Calculated properties

r²SCAN gives tetragonal TiVPt2 in No. 123 a magnetic moment of 0.17 μB/atom. r²SCAN predicts that trigonal Hf2Ti3N4 in No. 164 has a universal elastic anisotropy index of 0.23. r²SCAN+rVV10 gives hexagonal Rb6AlS4 in No. 186 a calculated band gap of 0.86 eV. r²SCAN with HSE06 band edges gives Nb_Ti in orthorhombic K2TiO3 in No. 63 (remark: further charges may be stable) a classical barrier height Eb for nonradiative h⁺ capture at q = 0 of 2.56 eV. r²SCAN gives tetragonal La4Ge2Bi in No. 122 a Weiss temperature of 45 K. r²SCAN gives hexagonal MgFe6P4 in No. 187 a Weiss temperature of 350 K. r²SCAN+rVV10 gives IrMoTe4 in P1 a ΔE_hull of 60 meV atom⁻¹, a cohesive energy of 4.20 eV/atom, a density ρ of 8.39 g/cm³ and a formation energy per atom including spin-orbit coupling of -0.250 eV/atom. HSE gives trigonal Ba3ScIr2O9 in No. 164 a calculated band gap of 0.35 eV.